First-principles data

With AM05, we obtain for PbTl2I2Cl2 (space group No. 8) (remark: doubtful) a hole effective mass (harmonic mean over directions) of 1.348 mₑ. Calculations on Hf2Ge (space group No. 140) (-3% equibiaxial strain in (001), other strain components zero) with HISS yield a lowest ω_opt(Γ) (< 0 if imaginary) of 98.89 1/cm. Calculations on TiHfGe (space group No. 139) with DFT-r2SCAN (remark: without LO-TO splitting) yield an ω_max(Γ) of 328 1/cm. With optB88-vdW, we obtain for Ga2Au2S3Se (space group No. 156) (at a pressure of 3 GPa) a volume of 23.1 Å³ per atom. Calculations on YSH (space group No. 194) ((11-20) in-plane biaxial strain of -1%) with DFT-HSE06 yield a strain component in the direction normal to (11-20) of 0.471 %. With DFT-PBEsol, we obtain for GaLa3O (space group No. 221) a lowest ω_opt(Γ) (< 0 if imaginary) of 80.70 1/cm, an electron-phonon coupling strength λ of 0.378 and an electron mean free path at 300 K of 6.591 nm. Calculations on monoclinic arsenic tritelluride (under uniaxial strain of -3% in the [001] direction) with r2SCAN+D3(BJ) yield a lowest ω_opt(Γ) (< 0 if imaginary) of 42.21 1/cm. With MACE-MPA-0 (machine-learned potential), we obtain for Al2InScN4 (space group No. 12) a lowest ω_opt(Γ) (< 0 if imaginary) of 141.3 1/cm. Calculations on Zn2Cu4Si2SeS7 (space group No. 6) with r2SCAN+rVV10+SOC (remark: doubtful) yield a hole effective mass (harmonic mean over directions) of 0.790 mₑ. With PET-OMAD-S (machine-learned potential), we obtain for Ir3Si (space group No. 140) a volume of 13.6 Å³ per atom. Calculations on vanadium(III) fluoride (space group No. 221) with DFT-r2SCAN (remark: without LO-TO splitting) yield an ω_max(Γ) of 545 1/cm. Calculations on LaZr2Ir2 (space group I4/mmm) (at 2 GPa) with DFT-HSE06 yield a lowest ω_opt(Γ) (< 0 if imaginary) of 77.72 1/cm. With MACE-MPA-0 (machine-learned potential), we obtain for In2RbK3Sb2 (space group No. 6) a bulk elastic modulus of 13 GPa. With DFT-PBEsol, we obtain for Mg2Zn2S3Te (space group Amm2) (-1.2% uniaxial strain along [010]) (remark: without LO-TO splitting) an ω_max(Γ) of 385 1/cm. Calculations on Li2SnI6 (space group R-3) with vdW-DF3-opt2 yield a lowest ω_opt(Γ) (< 0 if imaginary) of 50.55 1/cm. With DFT-PBEsol, we obtain for V5Pt (space group Cmmm) (on the lattice of V5Ni) a lowest ω_opt(Γ) (< 0 if imaginary) of 151.4 1/cm. Calculations on AlInZnSe4 (space group No. 82) with MS1 yield a calculated VBM–CBM gap of 1.90 eV. With rVV10, we obtain for Si4Se7S (space group P3m1) an E_form of -0.27 eV/atom. Calculations on Al2Ca6C (space group No. 12) with DFT-r2SCAN yield a near-Fermi-level density of states (DOS, window half-width ≈ 0.2 eV) of 1.093 states/eV per atom. Calculations on AgNa2Sb (space group No. 63) with PET-OMAD-S+D3(BJ) (machine-learned potential) yield an E_form of -0.32 eV/atom. Calculations on Zr4PtCu (space group I422) with EAM (force field) yield a volume of 19.6 Å³ per atom. Calculations on Al2Ga3InP6 (space group No. 156) with OFR2 yield a calculated VBM–CBM gap of 1.18 eV. With HSE12s, we obtain for Co3Ge (space group No. 221) a net magnetization of 1.30 μB per atom. With MACE-MPA-0 (machine-learned potential), we obtain for Pt5Mg (space group No. 65) a volume of 15.5 Å³ per atom.